First-principles data

Crystal; Space group; System; measured; Functional; Result
rock-salt InN; Fm-3m; -; -; GFN1-xTB (tight binding); "shear modulus (Hill average) 73.02 GPa; Young's modulus (Hill average) 183.6 GPa; elastic constant C11 292.3 GPa; elastic constant C12 42.84 GPa; elastic constant C44 50.23 GPa; Poisson's ratio (Hill average) 0.257"
MgHfO3; C2/m; -; -; MACE-MPA-0 (machine-learned potential); "shear modulus (Hill average) 52.16 GPa; Young's modulus (Hill average) 137.6 GPa; Poisson's ratio (Hill average) 0.319; longitudinal speed of sound in a polycrystal 5.500 km/s; transverse speed of sound in a polycrystal 2.834 km/s; elastic Debye temperature 403.6 K"
DyScTe2; R-3m; -; -; SevenNet-0 (machine-learned potential); "shear modulus (Hill average) 21.22 GPa; Young's modulus (Hill average) 56.91 GPa; elastic constant C11 94.39 GPa; elastic constant C12 35.37 GPa; elastic constant C13 53.62 GPa; elastic constant C33 64.68 GPa"
cubic BaTiO3; Pm-3m; -; "Young's modulus 120 GPa (cubic, ceramic, above Tc), C11 214 GPa (cubic), C12 140 GPa (cubic), C44 108 GPa (cubic, single crystal, paraelectric phase); BaTiO3 (tetragonal, P4mm): shear modulus 67 GPa (293 K, polycrystal average from single-crystal data)"; BLYP; "shear modulus (Hill average) 98.86 GPa; Young's modulus (Hill average) 244.1 GPa; elastic constant C11 259.6 GPa; elastic constant C12 99.84 GPa; elastic constant C44 114.0 GPa"
RuRhGa2; Fm-3m; using the RuCoGa2 cell parameters; -; PET-OMAD-S (machine-learned potential); "shear modulus (Hill average) 123.3 GPa; Young's modulus (Hill average) 323.4 GPa; elastic constant C11 429.9 GPa; elastic constant C12 213.1 GPa; elastic constant C44 134.4 GPa; Poisson's ratio (Hill average) 0.311"
FeCoPd; Imm2; -; -; EAM (force field); "shear modulus (Hill average) 50.32 GPa; Young's modulus (Hill average) 137.6 GPa; Poisson's ratio (Hill average) 0.367; longitudinal speed of sound in a polycrystal 4.975 km/s; transverse speed of sound in a polycrystal 2.281 km/s; elastic Debye temperature 328.4 K"
BAl6PAs6; Imm2; -; -; PET-MAD-S 1.6 (machine-learned potential); "shear modulus (Hill average) 46.92 GPa; Young's modulus (Hill average) 116.4 GPa; Poisson's ratio (Hill average) 0.240; Vickers hardness (empirical estimate) 7.084 GPa; longitudinal speed of sound in a polycrystal 6.128 km/s; transverse speed of sound in a polycrystal 3.583 km/s"
SnGeSi8; R3m; -; -; PET-OMAD-S (machine-learned potential); "shear modulus (Hill average) 41.21 GPa; Young's modulus (Hill average) 105.1 GPa; elastic constant C11 140.0 GPa; elastic constant C12 50.02 GPa; elastic constant C13 42.31 GPa; elastic constant C33 152.6 GPa"
ordered Hg0.5Zn0.5Se; P3m1; -; -; MACE-MPA-0 (machine-learned potential); "shear modulus (Hill average) 16.31 GPa; Young's modulus (Hill average) 43.79 GPa; elastic constant C11 65.51 GPa; elastic constant C12 36.80 GPa; elastic constant C13 30.78 GPa; elastic constant C33 92.26 GPa"
Mg2PtCd; P6_3/mmc; -; -; PET-OMAD-S (machine-learned potential); "shear modulus (Hill average) 19.58 GPa; Young's modulus (Hill average) 54.31 GPa; elastic constant C11 125.4 GPa; elastic constant C12 103.2 GPa; elastic constant C13 36.15 GPa; elastic constant C33 130.4 GPa"
L12-ordered Cu3Ag; -; -; -; PET-OMat-S (machine-learned potential); "shear modulus (Hill average) 38.22 GPa; Young's modulus (Hill average) 104.0 GPa; elastic constant C11 150.5 GPa; elastic constant C12 110.0 GPa; elastic constant C44 58.35 GPa; Poisson's ratio (Hill average) 0.360"
Co7AuIn4; P2/m; -; -; MACE-MPA-0 (machine-learned potential); "shear modulus (Hill average) 45.92 GPa; Young's modulus (Hill average) 123.9 GPa; Poisson's ratio (Hill average) 0.349; longitudinal speed of sound in a polycrystal 4.403 km/s; transverse speed of sound in a polycrystal 2.121 km/s; elastic Debye temperature 291.2 K"